Calculated properties

Formula & Space group & System & Method & Work function Φ [eV] \\
\hline
AuCu3-type LaPb3(111) surface & - & - & PBE & 3.57 \\
ThNi & Cmcm & (111) surface, no spin & PBE & 3.12 \\
CaLa2PtGe2(101) surface & Pnma, No. 62 & - & r2SCAN & 2.54 \\
Ir3Ga(101) surface & I4/mmm, No. 139 & - & r2SCAN & 4.95 \\
ThRu(110) surface & Pm-3m, No. 221 & - & PBE & 3.20 \\
antiperovskite Ba3SnO(110) surface & Pm-3m, No. 221 & - & PBE & 1.63 \\
AcAlSi(112) surface & Imma, No. 74 & - & r2SCAN & 3.57 \\
ThIr2Si2(103) surface & I4/mmm, No. 139 & - & r2SCAN & 4.01 \\
Th2CN(10-14) surface & R-3m, No. 166 & - & r2SCAN & 1.69 \\
ThBe2(10-11) surface & P6/mmm, No. 191 & - & r2SCAN & 3.50 \\
BaAu2Ge2(100) surface & I4/mmm, No. 139 & - & PBE & 3.83 \\
LiBaPtGe(001) surface & P21/m, No. 11 & - & PBE & 1.90 \\